## gallium nitride GaN (space group P6_3mc), Sc_Ga at the (0001) I1 stacking fault, defect charge of 0
HSE06 on r2SCAN geometries results
remark: not checked against measurements
segregation energy at the site closest to the fault plane (negative = bound): 0.009 eV
E_seg at the most stable site near the fault, negative for binding: 0.003 eV

## aqueous-phase acidic hydrolysis of the silicon–nitrogen bond by H3O⁺ in silicon nitride modeled as the Si(NH2)(OH)2-N(SiH3)2 cluster, associative attack at 1 molar etchant, with 3 more water molecules included explicitly
PBE0-D3(BJ)/SMD//B3LYP-D4 results
remark: this method missed its lab check
relative Gibbs energy of the pre-reactive complex (25 °C, separated reactants as zero): -13.3 kJ/mol
relative Gibbs energy of TS1 (Si-O formation, 25 °C, separated reactants taken as zero): 9.1 kJ/mol
free energy of intermediate 1 (adduct) at 25 °C with respect to the separated reactants: -0.7 kJ/mol
ΔG of the second intermediate vs. separated reactants (adduct, 25 °C): 4.8 kJ/mol
free energy of the H-transfer transition state TS3 relative to the isolated reactants at 25 °C: 24.3 kJ/mol
Gibbs energy of the third reaction intermediate (adduct) minus the summed Gibbs energies of the individual reactants at 25 °C: -7.1 kJ/mol

## nickel silicide NiSi2, (553) surface, CaF2 type, unreconstructed, vicinal of (111), intact Si-Ni-Si terrace layer, lowest-energy edge (PBEsol, midpoint μ), min. CN = 6 at Ni, stoichiometric
RPBE on rescaled PBEsol geometries results
remark: not checked against measurements
electron work function: 4.55 eV

## amorphous InGaZnO_x (In/Ga/Zn molar ratio 1/1/2), O atom (bonded to 1 In, 1 Ga and 1 Zn; 1.81 Å from the defect) at interstitial H (charge +1; as a hydroxyl; nearest metals Ga at 2.4 Å, Ga at 2.6 Å, In at 2.8 Å, Zn at 3.1 Å and In at 3.3 Å)
LAK on r2SCAN geometries results
remark: such values missed their lab check; a learned potential made the glass; the sign means little, as η is near 1
electric quadrupole coupling constant C_Q of the O-17 nucleus: 3.46 MHz

## θ-CuAl2 (112)[1-10] symmetric tilt grain boundary with Si replacing Cu, boundary loaded with 1.21 solute atoms per nm²
LAK + Landauer transport results
remark: the same calculation in r2SCAN missed its lab check on pure metals' clean boundaries; may include another fault beside the boundary; a lower structure may exist; the solute hardly binds there; the solute's site lies off the boundary plane; may not be converged
additional specific resistance due to the solute: 0.070 fΩ m²
RA product: 0.682 fΩ m²
R̄: 39.9 %
ballistic Landauer conductance per unit area: 0.5855 ×10¹⁵ S/m²

## amorphous InZnO_x (In/Zn = 1/2), interstitial H (charge 0; as H on metal; nearest metals Zn at 1.7 Å, Zn at 1.8 Å, In at 2.3 Å, In at 2.7 Å and Zn at 3.5 Å)
LAK on r2SCAN geometries results
remark: not checked against measurements; a learned potential made the glass; this form is never the stable one in HSE06
overall ESR hyperfine broadening from In, Ga and H nuclei (standard deviation σ): 17.4 mT
overall ESR hyperfine broadening from In, Ga and H nuclei (standard deviation σ, single dominant nucleus excluded): 10.8 mT
spin delocalization (participation ratio, fraction of the ~160-atom cell): 0.055

## the reaction cyclo[CH(SiCl3)CHCHCHCH]* → cyclo[CH(SiCl2)CHCHCHCH]* + Cl* on Co/Si-terminated CoSi2(110)
rev-vdW-DF2 results
remark: this method missed its lab check
forward activation barrier from the adsorbed reactant: 0.76 eV
transition-state level on the energy profile, with the gas-phase reactant as zero: -0.80 eV

## 2H-WSe2 (space group P63/mmc) doped with 2.0×10²¹ cm⁻³ niobium occupying 12.5% of the tungsten sites, bulk layered material, ordered neutral dopants, lattice constants fixed at pristine r2SCAN+rVV10 values, SOC neglected
LAK on r2SCAN+rVV10 geometries results
remark: not checked against measurements
ratio of free-hole concentration to dopant concentration: 1

## baddeleyite-type HfO2, As_O, threefold O site, charge -1, As relaxed off the site, no free-carrier scattering, 1e20 defects/cm³, axes a < b < c
r2SCAN + T-matrix and Boltzmann transport results
remark: this method missed its lab check on dopants that give free carriers; the defect's scattering is probably a little low; the host's anharmonic force constants fit less well than usual
a-axis phonon thermal conductivity at room temperature: 9.56 W m⁻¹ K⁻¹
κ_ph (∥ b, T = 300 K): 10.3 W m⁻¹ K⁻¹
phonon thermal conductivity normal to the (001) plane at room temperature: 8.33 W m⁻¹ K⁻¹

## Cl_Ni substitutional defect at the Σ9 (221)[1-10] symmetric tilt GB in NiAl (CsCl type), solute coverage of one atom per 0.74 nm²
PBEsol results
remark: not checked against measurements; the fracture surfaces are metastable; a lower, rearranged form isn't counted; the cut leaves faces that lie above the crystal's plain ones
Rice-Wang change in work of separation per solute atom, solute at its most stable site on either fracture surface (negative if embrittling): -4.47 eV

## Hf (space group P6_3/mmc), La solute atom at an Hf lattice site near the I2 SF on (0001)
r2SCAN results
remark: not checked against measurements
segregation energy at the site closest to the fault plane (negative = bound): -0.356 eV

## gaseous CClBr2I, name: dibromochloroiodomethane
binary-encounter-Bethe (BEB) theory on Hartree-Fock orbitals with an ωB97M-V threshold results
remark: not checked against measurements
total EI cross section (10 eV): 0.0704 Å²
total EI cross section (12 eV): 0.897 Å²
total EI cross section (15 eV): 3.57 Å²
total EI cross section (20 eV): 7.84 Å²
total EI cross section (30 eV): 13.1 Å²
total EI cross section (50 eV): 16.8 Å²